Simulation summary

| compound | space group | system | method | remark | result | experiment |
|---|---|---|---|---|---|---|
| Ba2TaSnO6 | P4/mmm, No. 123 | - | r2SCAN | - | atomic volume 14.5 Å^3/atom | - |
| K2MoBr5I | I4mm | - | SevenNet-l3i5 (machine-learned potential) | - | E_f -1.15 eV per atom | - |
| MnB2GeO6 | R-3, No. 148 | magnetic moments reversed on every other (0001) plane | HISS | - | theoretical bandgap energy 6.46 eV | - |
| hafnium indium carbide MAX phase | P6_3/mmc, No. 194 | - | r2SCAN | - | atomic volume 17.5 Å^3/atom | - |
| PbMg2Se2Te | P3m1 | - | r2SCAN | - | atomic volume 25.2 Å^3/atom | - |
| carbon oxysulfide | R3m, No. 160 | - | HSE06+D3 | - | length of lattice vector a 6.358 angstrom; c-axis length 5.883 angstrom; crystallographic density Dx 1.453 g cm⁻³; mean nearest-neighbour (NN) spacing 1.290 angstrom; d_min(S–first shell) 1.547 angstrom; maximum first-shell S–neighbour separation r_max 1.547 angstrom | a = 6.21, c = 5.87 Å (F0_2, below 135 K) |
| AuSn4InSb4 | P2, No. 3 | ε_[001] = -0.5%, uniaxial | PET-OMat-S (machine-learned potential) | - | atomic volume 28.0 Å^3/atom | - |
| Ru6CoAl | Pm-3, No. 200 | - | PBEsol | - | DOS within ~0.2 eV of EF 1.414 states/eV per atom; spin polarization near the Fermi level -1.61 %; largest atomic spin magnetic moment 1.472 μB | - |
| S | P3221 | at 0.5 GPa | HSE06+D3 | - | theoretical bandgap energy 3.34 eV | S (orthorhombic, Fddd) at ambient pressure: band gap 2.6 eV |
| AgBGe4N4 | P-43m, No. 215 | - | BLYP | without LO-TO splitting | highest optical phonon frequency at Γ 993 cm^-1 | - |
| TaCo3 | Pmmn, No. 59 | - | PBEsol | - | DOS within ~0.2 eV of EF 1.252 states/eV per atom; spin polarization near the Fermi level -21.10 %; polycrystalline shear modulus in the Voigt-Reuss-Hill approximation 109.7 GPa; Young's modulus (Voigt–Reuss–Hill average) 284.8 GPa; largest atomic spin magnetic moment 0.607 μB; ν_VRH 0.298 | - |
| CrCu4 | I4/m, No. 87 | - | SevenNet-l3i5 (machine-learned potential) | - | bulk modulus K 130 GPa | - |
| AgAu2PdIn2 | P3m1, No. 156 | - | PBEsol | - | DOS within ~0.2 eV of EF 0.267 states/eV per atom | - |
| IrCo4Ni3 | P3m1 | - | PBEsol | - | net magnetization 1.07 μB per atom | - |
| Pb4GeS5 | I4, No. 79 | -0.8% biaxial strain parallel to (001) | PBEsol | - | atomic volume 24.3 Å^3/atom | - |
| MnNi2Al4 | R-3m, No. 166 | - | r2SCAN | doubtful | orbital magnetic moment of the most magnetic element 0.008 μB | - |
| K3MoSe4 | I-43m, No. 217 | at the lattice parameters of K3MoS4 | v2-sregTM | - | theoretical bandgap energy 0.00 eV | - |
| CsPdO6Br | P312 | +1.5% biaxial strain in the (11-20) plane | DD-r2SCANH | - | theoretical direct band gap 3.838 eV | - |
| Pb3S2Se | C2/c, No. 15 | - | GAM | without LO-TO splitting | highest optical phonon frequency at Γ 193 cm^-1 | - |
| Ag12Al5Zn | P-62m | - | PBEsol | - | E_f -0.12 eV per atom | - |
| In3GaN4 | R-3m, No. 166 | at 5 GPa | PBEsol | - | theoretical direct band gap 0.562 eV | - |
| VCrPt6 | P4/mmm, No. 123 | +0.75% biaxial strain parallel to (001) | r2SCAN | - | lattice strain perpendicular to the (001) planes -0.791 % | - |
| Lu2Cu2S5 | P42/m | - | PET-OMat-S (machine-learned potential) | - | frequency of the lowest Γ-point optical mode (negative values denote imaginary frequencies) 14.29 cm^-1 | - |
| NbHfPt2Te8 | C2/m, No. 12 | - | rev-vdW-DF2 | - | DOS within ~0.4 eV of EF 0.428 states/eV per atom | - |